HfTi2Cr2N5 (R3m), -2.4% biaxial strain in the (10-10) plane by r²SCAN → ε⊥ (normal to the (10-10) plane) 1.462 %
Mg2Hg3Zn2Te7 (R3m), biaxially strained by -0.75% in the (10-10) plane by r²SCAN → ε⊥ (normal to the (10-10) plane) 0.709 %
HfTaC2 (R-3m), biaxially strained by -2% in the (10-10) plane by r²SCAN → ε⊥ (normal to the (10-10) plane) 1.128 %
HgZn4S2Se3 (R3m), biaxially strained by -2.4% in the (10-10) plane by HSE → ε⊥ (normal to the (10-10) plane) 2.198 %